Calculated properties

Within a dielectric-dependent hybrid + spin-orbit coupling, the β-Al$_{0.25}$Ga$_{1.75}$O$_{3}$–β-Al$_{0.75}$Ga$_{1.25}$O$_{3}$ heterointerface on β-Ga$_{2}$O$_{3}$(001) is found to have a CBM of β-Al$_{0.75}$Ga$_{1.25}$O$_{3}$ relative to β-Al$_{0.25}$Ga$_{1.75}$O$_{3}$ of 0.438 eV, a calculated energy gap of β-Al$_{0.25}$Ga$_{1.75}$O$_{3}$ of 5.23 eV and a calculated energy gap of β-Al$_{0.75}$Ga$_{1.25}$O$_{3}$ of 5.71 eV. Within HSE06 + spin-orbit coupling, the AlN–In$_{0.1875}$Al$_{0.8125}$N heterointerface on GaN(0001) is found to have a CBM of In$_{0.1875}$Al$_{0.8125}$N relative to AlN of -1.09 eV, a calculated energy gap of AlN of 5.08 eV and a calculated energy gap of In$_{0.1875}$Al$_{0.8125}$N of 3.67 eV. β-Al1.25In0.25Ga0.5O3/β-Ga2O3 on β-Ga2O3(001) was studied in a dielectric-dependent hybrid + spin-orbit coupling, where its CBM of β-Ga$_{2}$O$_{3}$ relative to β-Al$_{1.25}$In$_{0.25}$Ga$_{0.5}$O$_{3}$ equals -0.651 eV, its calculated energy gap of β-Al$_{1.25}$In$_{0.25}$Ga$_{0.5}$O$_{3}$ equals 5.92 eV and its calculated energy gap of β-Ga$_{2}$O$_{3}$ equals 5.04 eV. the β-Ga$_{2}$O$_{3}$–β-AlGaO$_{3}$ heterointerface on β-AlGaO$_{3}$(001) was studied in a dielectric-dependent hybrid + spin-orbit coupling, where its CBM of β-AlGaO$_{3}$ relative to β-Ga$_{2}$O$_{3}$ equals 0.994 eV, its calculated energy gap of β-Ga$_{2}$O$_{3}$ equals 5.26 eV and its calculated energy gap of β-AlGaO$_{3}$ equals 6.35 eV. the AgTa$_{0.25}$Sb$_{0.75}$O$_{3}$–PbSn$_{0.25}$Ti$_{0.75}$O$_{3}$ heterointerface on AgTa$_{0.25}$Sb$_{0.75}$O$_{3}$(001) was studied in a dielectric-dependent hybrid + spin-orbit coupling (remark: this method failed a lab check: barrier for electrons), where its CBM of PbSn$_{0.25}$Ti$_{0.75}$O$_{3}$ relative to AgTa$_{0.25}$Sb$_{0.75}$O$_{3}$ equals 0.893 eV. Within HSE06 + spin-orbit coupling, the In$_{0.9375}$Ga$_{0.0625}$As$_{0.9375}$Sb$_{0.0625}$–In$_{0.5}$Al$_{0.5}$As$_{0.3125}$Sb$_{0.6875}$ heterointerface on InAs(001) is found to have a CBM of In$_{0.5}$Al$_{0.5}$As$_{0.3125}$Sb$_{0.6875}$ relative to In$_{0.9375}$Ga$_{0.0625}$As$_{0.9375}$Sb$_{0.0625}$ of 1.05 eV, a VBM of In$_{0.9375}$Ga$_{0.0625}$As$_{0.9375}$Sb$_{0.0625}$ relative to In$_{0.5}$Al$_{0.5}$As$_{0.3125}$Sb$_{0.6875}$ of -0.288 eV, a calculated energy gap of In$_{0.9375}$Ga$_{0.0625}$As$_{0.9375}$Sb$_{0.0625}$ of 0.202 eV and a calculated energy gap of In$_{0.5}$Al$_{0.5}$As$_{0.3125}$Sb$_{0.6875}$ of 0.963 eV. Si0.59375Ge0.40625/Si0.46875Ge0.53125 on Si(001) was studied in HSE06 + spin-orbit coupling, where its CBM of Si$_{0.46875}$Ge$_{0.53125}$ relative to Si$_{0.59375}$Ge$_{0.40625}$ equals 0.0523 eV, its VBM of Si$_{0.59375}$Ge$_{0.40625}$ relative to Si$_{0.46875}$Ge$_{0.53125}$ equals -0.125 eV, its calculated energy gap of Si$_{0.59375}$Ge$_{0.40625}$ equals 0.831 eV and its calculated energy gap of Si$_{0.46875}$Ge$_{0.53125}$ equals 0.758 eV. Within HSE06 + spin-orbit coupling, GaAs0.375Sb0.625/In0.0625Al0.25Ga0.6875As0.4375Sb0.5625 on GaSb(001) is found to have a CBM of In$_{0.0625}$Al$_{0.25}$Ga$_{0.6875}$As$_{0.4375}$Sb$_{0.5625}$ relative to GaAs$_{0.375}$Sb$_{0.625}$ of 0.205 eV, a VBM of GaAs$_{0.375}$Sb$_{0.625}$ relative to In$_{0.0625}$Al$_{0.25}$Ga$_{0.6875}$As$_{0.4375}$Sb$_{0.5625}$ of 0.170 eV, a calculated energy gap of GaAs$_{0.375}$Sb$_{0.625}$ of 0.254 eV and a calculated energy gap of In$_{0.0625}$Al$_{0.25}$Ga$_{0.6875}$As$_{0.4375}$Sb$_{0.5625}$ of 0.628 eV.